Crystal & Symmetry & Case & Functional & Remark & Result \\
\hline
*CH$_{3}$CH(CH)NC(CH$_{3}$)N → *CH$_{3}$CH(C)NC(CH$_{3}$)N + *H over Co(0001) & - & - & RPBE//rev-vdW-DF2 & not checked against measurements & energy of reaction with all species adsorbed separately -0.41 eV \\
In substituting for Mo in free-standing monolayer 2H-MoS$_{2}$ & - & - & rev-vdW-DF2 & such values missed their lab check & charge-state transition level (+1/0) referenced to the VBM 0.07 eV; charge-state transition level (+1/0) under the CBM 1.65 eV; absolute (+1/0) transition level (vacuum level = 0) -6.09 eV; charge-state transition level (0/−1) referenced to the VBM 1.02 eV; charge-state transition level (0/−1) under the CBM 0.70 eV; absolute (0/-1) transition level (vacuum level = 0) -5.14 eV \\
beta-Si$_{3}$N$_{4}$ & - & interstitial nitrogen, charge -3, C3h symmetry, atom: the defect's N, with 3 Si as neighbours & r2SCAN & - & largest principal self-force constant with all other atoms frozen 41.2 eV/Å²; self-force constant along the middle principal axis with the rest of the lattice frozen 41.2 eV/Å²; minimum principal value of the onsite force-constant tensor Φ$_{ii}$ (all other atoms clamped) 9.33 eV/Å² \\
P42/nmc-phase HfO$_{2}$ with 3.12% Si cation substitution and uncompensated vacancies on 3.12% of the O sites & - & stress-free, one quasi-random Hf31SiO62 cell & LDA & not checked against measurements; the cell is held, and may deform if free & orientationally averaged ε$_{∞}$ 5.57 \\
O on N's site in a stack of orthorhombic Hf0.5Zr0.5O2 between TiN(111) electrodes & - & 3.5 Å inside the electrode from interface 1, at a site bonded to 6 Ti, 6.3×10¹³ per cm² & PBEsol & one site in one model; not checked against measurements & defect formation energy at the electrode Fermi level, referenced to O$_{2}$ and N$_{2}$ molecules -1.66 eV \\
HfO2 & Pca21 & interstitial In, in the lowest form on its migration path & HSE06 & a rival form or path lies close; not checked against measurements & minimum principal component of the elastic dipole tensor, charge state +1, Fermi level at the valence band maximum (positive for expansion) 20.0 eV; second-largest principal value of the elastic dipole tensor P$_{ij}$ at q = +1 with the Fermi level at the valence band edge (positive sign for expansion) 30.0 eV; most positive principal value of the elastic dipole tensor for charge state +1, Fermi level pinned at the VBM (positive for an expansive defect) 34.7 eV \\
perovskite SrTiO$_{3}$:Zr (1 Zr_Ti per 4 f.u.) & - & (001) film at -2% biaxial strain, space group P4, pseudocubic axes a ≤ b & r2SCAN+rVV10 & not checked against measurements; for one orientation of the dopants & a-axis length 3.874 Å; unit-cell dimension b 3.874 Å; cell parameter along the c axis 4.047 Å; V$_{f}$.u. 60.73 Å^3; mean bridging-anion bond angle between neighbouring octahedra 168.1 deg \\
CaSn$_{3}$ & No. 221 & r2SCAN structure & r2SCAN + Boltzmann transport with a constant mean free path & this method missed its lab check; the lattice has imaginary phonons at 295 K in one or more functionals; the bands' parts of the mean Hall coefficient nearly cancel, so unequal scattering could change even its sign & apparent carrier concentration from the magnitude of the mean Hall coefficient at 295 K 1.77 ×10²² cm⁻³; Hall-effect mobility at 295 K per nm of carrier mean free path 1.77 cm²/(V s) \\
amorphous SiO2 between Pt(111) electrodes & - & Pt atom (bonded to 1 O at 2.00 Å and 9 Pt at 2.72 to 2.86 Å; in the electrode's outer plane) in a stack & LAK ΔSCF on r2SCAN geometries & atoms' shifts narrowly missed their lab check; one small model of the interface; the stack has a lower, rebuilt form & Pt 4f core-level shift relative to the mean binding energy inside the electrode 0.41 eV \\
amorphous InGaZnO$_{4}$ cooled from the melt at 270 K/ps & - & O atom (bonded to 2 In and 1 Ga at 1.80 to 2.17 Å), defect-free, quenched sample 2 & LAK on r2SCAN geometries & such values missed their lab check; a learned potential made the glass & C_Q(¹⁷O) 4.34 MHz \\
a-In–Ga–Zn–O with cation ratio In:Ga:Zn = 2:2:1 & - & O atom (neighbours Ga at 1.84 Å (which has 4 O), In at 2.20 Å (6 O), In at 2.32 Å (6 O), In at 2.40 Å (5 O)), defect-free, quenched sample 3 & r2SCAN ΔSCF & not checked against measurements; a learned potential made the glass & XPS chemical shift ΔE$_{b}$ of the O 1s level relative to its mean in the defect-free film 0.15 eV \\
Si$_{40}$C$_{44}$H$_{60}$ model of a-SiC:H at 42 at% H & - & one CO2 molecule, at one cell's bottleneck, centred 1.45 Å from the nearest atom of the undisturbed glass, closest contact O to H 2.07 Å & r2SCAN+rVV10 & the glass is a bond-switching model; for the intact gas, which may also react with the glass; the barrier is only a lower bound for its path & hop length d over the migration barrier 1.2 Å; net displacement of the most displaced host atom in the barrier-crossing event 2.0 Å; barrier height of that single hop above the higher of its two minima, at coarser numerical settings 0.07 eV; ΔE‡ for that one hop from the deeper to the shallower site (coarser settings) 0.19 eV \\
a 3-atom Ag cluster on α-cristobalite SiO2(101) with 4.9 single silanols per nm² & - & lowest form found, unreacted with the surface & r2SCAN+rVV10 & this method missed its lab check & E$_{b}$ = [n E$_{adatom}$/slab − E$_{cluster}$/slab − (n − 1) E$_{slab}$]/n 0.95 eV; reaction energy for cluster(N) → cluster(N−1) + isolated adatom, all adsorbed 0.95 eV; energy per atom above the bulk-metal reference 1.81 eV; cluster binding energy per atom with respect to atoms in vacuum (> 0 if bound) 1.36 eV \\
Mg-doped polar orthorhombic ZrO$_{2}$ (Pca2₁) with Mg on 3.12% of cation sites and charge-compensating vacancies on 1.56% of O sites & - & (111) film at +2% biaxial strain, one quasi-random Zr31MgO63 cell, uniform polarization reversal through the tetragonal structure & r2SCAN+rVV10 & - & cell volume per cation at the saddle point 34.43 Å^3; calculated band-gap energy (at the transition state) 4.33 eV \\
isolated neutral Ca–Ti atom pair & - & lowest electronic state found, spin-unrestricted & scalar-relativistic Hartree-Fock & unlike r2SCAN's & net number of unpaired spins at a separation of 0.9 Å 2; net number of unpaired spins at a separation of 2 Å 2 \\
reaction in water in which the HO$_{2}$⁻ anion oxidizes the Si–H bond of Si(OH)$_{3}$-H & - & 3 further explicit waters, etchant at 1 mol/L, multistep oxidation & ωB97M-V/C-PCM//B3LYP-D4 & this method missed its lab check & relative Gibbs energy of the pre-reactive complex (25 °C, separated reactants as zero) -16.3 kJ/mol; ΔG‡(TS1) vs. separated reactants (Si–O formation, 25 °C) 13.3 kJ/mol; Gibbs energy of the addition intermediate at 25 °C measured from the isolated reactants -2.6 kJ/mol; relative Gibbs energy of the post-reaction complex (25 °C, separated reactants as zero) -453.9 kJ/mol \\
amorphous In-Ga-Zn oxide (In:Ga:Zn = 1:1:2) & - & Zn atom (neighbours O at 1.91, 1.92 and 2.00 Å; H at 1.69 Å; nearest metal In at 3.02 Å; 1.69 Å from the defect) at an O vacancy holding two H (charge 0; as two H on metals; the missing O was bonded to 3 In and 1 Zn; nearest metals In at 2.1 Å, Zn at 2.3 Å, In at 2.5 Å, In at 2.6 Å and Zn at 3.4 Å) & HSE06 ΔSCF on r2SCAN geometries & not checked against measurements; a learned potential made the glass; includes a lasting rearrangement of the glass & XPS chemical shift ΔE$_{b}$ of the Zn 2p level relative to its mean in the defect-free film 0.51 eV \\
gas-phase reaction [Mo(NH2)4]2 → 2 Mo(NH2)4 & - & - & a collision-limit estimate on ωB97M(2)//PBE0-D3(BJ) & not checked against measurements; the functionals disagree widely & log10(k∞,max/s⁻¹) at 200 °C -9.5; log10(k∞,max/s⁻¹) at 300 °C -4.3; log10(k∞,max/s⁻¹) at 400 °C -0.7 \\
4-layer stack of BN in Ab Bc Cb Ac stacking & - & sites lettered from the bottom, anions in capitals & r2SCAN+rVV10 & not checked against measurements & valence-band maximum (VBM) at K vs. vacuum above the slab -6.093 eV; VBM weight on layer 1 from the bottom 50 %; VBM weight on layer 2 from the bottom 0.00 %; VBM weight on layer 3 from the bottom 0.00 %; VBM weight on layer 4 from the bottom 50 %; E$_{CBM}$(M) − E$_{vac}$ (top side) -1.341 eV \\
isolated neutral Li–Bi atom pair & - & lowest electronic state found, relative to the separate atoms & scalar-relativistic r2SCAN & not checked against measurements & pair potential V(r) at r = 0.4 Å 813.4 eV; pair potential V(r) at r = 0.45 Å 591.9 eV; pair potential V(r) at r = 0.5 Å 442.2 eV; pair potential V(r) at r = 0.6 Å 262.8 eV \\
amorphous Al2O3 on amorphous In3GaZn2O8 & - & Zn atom (bonded to 4 O at 1.90 to 2.11 Å; 7.1 Å into the amorphous In3GaZn2O8 from the interface) in a stack & HSE06 ΔSCF & atoms' shifts narrowly missed their lab check; one small model of the interface & Zn 2p CLS vs. mean BE inside a-In$_{3}$GaZn$_{2}$O$_{8}$ 0.33 eV \\
the reaction Al(N(CH3)2)2(Me-amd)* → Al(N(CH3)2)(Me-amd)* + N(CH3)2* on Al-terminated RuAl(100) & - & Me-amd: N,N'-dimethylacetamidinate & harmonic transition-state theory on r2SCAN+rVV10//rev-vdW-DF2 & the same calculation in rev-vdW-DF2 missed its lab check on barriers & log10(k$_{1}$/s⁻¹), forward step, T = 200 °C 2.2; log10(k$_{1}$/s⁻¹), forward step, T = 300 °C 4.2; log10(k$_{1}$/s⁻¹), forward step, T = 400 °C 5.6; log10 of the reverse rate constant in s⁻¹ at 300 °C, per site at unit coverages 8.7; reactive sticking coefficient at 300 °C (log10) 0.0 \\
clean GaAs(001) with the c(4×4)β reconstruction & - & neutral C atom on As's site, 1.28 nm² cell & r2SCAN+rVV10 & - & average C-host bond distance d$_{avg}$ (surface atomic layer) 1.96 Å; mean length of the C atom's bonds to the host (in the second atomic layer (a fourfold site next to two anions)) 2.03 Å; mean length of the C atom's bonds to the host (in the second atomic layer (a threefold site next to one anion)) 1.97 Å; mean length of the C atom's bonds to the host (in the fourth atomic layer) 2.01 Å; d$_{avg}$ of the C–host bonds with C in atomic layer 6 2.03 Å; mean length of the C atom's bonds to the host (in the eighth atomic layer) 2.03 Å \\
reaction Ni(CH2CHCH2)2(g) + Si2H6(g) → NiSi2(s) + CH3CHCH2(g) + CH2CCH2(g) + 3 H2(g) & - & - & ωB97M(2) with measured sublimation enthalpies and rev-vdW-DF2's formation energy of the solid & the same calculation in ωB97M-V missed its lab check & reaction enthalpy ΔH at T = 298 K -0.30 eV \\